Formula & Space group & Case & Theory & Remark & Result \\
\hline
β1-NiZn & - & - & r2SCAN + spin-orbit coupling & The undoped crystal's own electrons and holes change the coefficient by 10 μV/K or more up to 10²¹ per cm³ at 300 K, up to 10²¹ at 600 K and up to 10²¹ at 900 K, and the second set's often at heavier doping and lower temperature too. Those values, of which some even have their sign reversed, hang on the overlap, and on giving electrons and holes the same relaxation time & intrinsic σ/τ at 300 K 860 ×10¹⁸ per Ω m s; intrinsic σ/τ at 600 K 860 ×10¹⁸ per Ω m s; intrinsic σ/τ at 900 K 860 ×10¹⁸ per Ω m s \\
tetragonal CrGeSbO₆ & #102 & - & r2SCAN+U & - & average on-site IFC (Cr) 393 N/m; average on-site IFC (Ge) 391 N/m; average on-site IFC (Sb) 587 N/m; average on-site IFC (O) 276 N/m \\
monoclinic YCuSnS₃ & #11 & - & r2SCAN + spin-orbit coupling & - & undoped electrical conductivity over relaxation time along the best-conducting direction at 900 K 0.0012 ×10¹⁸ per Ω m s; undoped electrical conductivity normalised by relaxation time τ (second principal axis, 900 K) 0.00074 ×10¹⁸ per Ω m s; undoped electrical conductivity over relaxation time along the third principal axis at 900 K 0.00029 ×10¹⁸ per Ω m s \\
double perovskite Ba2ScNbO6 & Fm-3m & - & r²SCAN & - & average on-site IFC (Ba) 107 N/m; average on-site IFC (Sc) 232 N/m; average on-site IFC (Nb) 432 N/m; average on-site IFC (O) 162 N/m \\
tetragonal Rb₂SrV₄O₁₂ & #125 & - & r²SCAN & - & average on-site IFC (Rb) 34 N/m; average on-site IFC (Sr) 96 N/m; average on-site IFC (V) 800 N/m; average on-site IFC (O) 256 N/m \\
monoclinic Li₂TeS₃ & #14 & - & r²SCAN & - & optical permittivity ε_opt 6.88; lattice contribution to the static dielectric constant 8.62; n 2.62; birefringence magnitude 0.367; sub-bandgap reflectance 0.201; electronic polarisability 19.6 Å³ per formula unit \\
Li2BeSiTe4 & I-4 & - & r2SCAN+rVV10 & - & Li RMS displacement per axis at 298 K 0.165 Å; Be RMS displacement per axis at 298 K 0.127 Å; Si RMS displacement per axis at 298 K 0.110 Å; Te RMS displacement per axis at 298 K 0.121 Å \\
monoclinic NaInSi₂O₆ & #15 & 600 K & r²SCAN & - & lattice thermal conductivity κL in the a direction 2.0 W/(m·K); κL along b 1.8 W/(m·K); lattice thermal conductivity κl in the c direction 3.8 W/(m·K) \\
monoclinic BaCuCoF₆ & #5 & - & r2SCAN+U and HSE06 & - & optical permittivity ε_opt 2.20; lattice contribution to the static dielectric constant 5.60; n 1.48; birefringence magnitude 0.034; sub-bandgap reflectance 0.038; electronic polarisability 9.57 Å³ per formula unit \\
tetragonal Sc₂HfAl₉ & #123 & - & r²SCAN & - & energy of the highest-frequency phonon mode 44 meV \\
α-copper(II) orthovanadate & - & - & r²SCAN & without LO-TO splitting & highest Γ-point phonon frequency 900 cm-1 \\
tetragonal Sr₂Ca₂P₂O & #139 & - & r²SCAN & - & specific heat capacity at constant volume cV (T = 298 K) 0.479 kJ/(kg K) \\
rhombohedral CdAl₄P₄Se & #160 & - & r²SCAN & - & Raman shift of the strongest line 429 cm-1; area % of the strongest Raman peak 24; differential Raman cross section per unit volume of the strongest line 110 ×10⁻⁹ per cm per sr; differential Raman cross section per unit volume summed over all lines 460 ×10⁻⁹ per cm per sr; average ion-clamped dielectric constant 7.21 \\
tetragonal Cr₅B₃ & #140 & - & r²SCAN & - & average on-site IFC (Cr) 256 N/m; average on-site IFC (B) 234 N/m \\
LuYO2(O2) & Cm & electrons & r2SCAN + spin-orbit coupling & - & Seebeck coefficient (1e+18 cm⁻³ doping, 600 K) -816 μV K⁻¹; Seebeck coefficient (1e+19 cm⁻³ doping, 600 K) -618 μV K⁻¹; Seebeck coefficient (1e+20 cm⁻³ doping, 600 K) -419 μV K⁻¹; Seebeck coefficient (1e+21 cm⁻³ doping, 600 K) -219 μV K⁻¹ \\
triclinic Rb₄PbO₄ & #2 & - & r²SCAN & - & optical permittivity ε_opt 3.00; lattice contribution to the static dielectric constant 5.28; n 1.73; birefringence magnitude 0.032; sub-bandgap reflectance 0.072; electronic polarisability 20.1 Å³ per formula unit \\